rev-vdW-DF2 gives the boron atom adsorbed on the Al termination of RuAl(100) (1.4 boron atoms per square nanometre, energetically most favourable site) a B vibrational frequency (lowest of three modes, frozen lattice) of 381 cm-1, a median of the three boron vibration frequencies in the rigid-lattice approximation of 455 cm-1 and a highest of three vibrational eigenfrequencies with only the B atom free to move of 457 cm-1.
r2SCAN meta-GGA gives one boron atom introduced into the amorphous Ta2N structure (in one cell, at the most stable site, with nearby atoms Ta 2.24, Ta 2.25, Ta 2.27, Ta 2.42, Ta 2.43, Ta 2.51, Ta 2.78 Å away) (remark: a learned potential made the glass) a B vibrational frequency (frozen host, lowest of three modes) of 348 cm-1, a B local vibrational mode (LVM) frequency (middle of three, fixed host) of 599 cm-1 and a vibration frequency of the stiffest of the three boron modes in a static host of 659 cm-1.
rev-vdW-DF2 predicts that the transition state of boron in-diffusion at the silicon-terminated TaSi2(10-12) surface (1.0 boron atoms nm⁻², on the path linking the energetically preferred surface and subsurface (to 2.15 Å depth) positions) has a lower frequency of the two B modes orthogonal to the reaction coordinate in a rigid host of 473 cm-1 and a ν⊥(B) (higher of two modes perpendicular to the path, fixed host) of 533 cm-1.
rev-vdW-DF2 gives the transition state for diffusion of B into the Ta(110) surface (1.6 B atoms/nm², between its most stable site up to 2.15 Å deep and that 2.15 to 4.3 Å deep) a lower frequency of the two B modes orthogonal to the reaction coordinate in a rigid host of 625 cm-1 and a ν⊥(B) (higher of two modes perpendicular to the path, fixed host) of 775 cm-1.